| compound | case | method | result |
|---|---|---|---|
| polar Pca2₁ phase of HfO₂ with 6.25 cat.% Ce | (001) film, equibiaxial strain +1%, one SQS realization, cell contents Hf₃₀Ce₂O₆₄ | r²SCAN+rVV10 | CN_eff(Ce) 6.7; average bond length lav of Ce 2.270 angstrom; CN_eff(Hf) 6.7; average bond length lav of Hf 2.141 angstrom; CN_eff(O) 3.4; average bond length lav of O 2.146 angstrom |
| tetragonal polymorph of ZrO₂ (P42/nmc) with cerium replacing 6.25% of the host cations | coherent with the (001) plane of the polar phase at -1% biaxial strain, in its own most stable orientation, one SQS supercell (Zr₃₀Ce₂O₆₄) | r²SCAN+rVV10 | CN_eff(Ce) 7.5; average bond length lav of Ce 2.287 angstrom; CN_eff(Zr) 6.7; average bond length lav of Zr 2.153 angstrom; CN_eff(O) 3.3; average bond length lav of O 2.160 angstrom |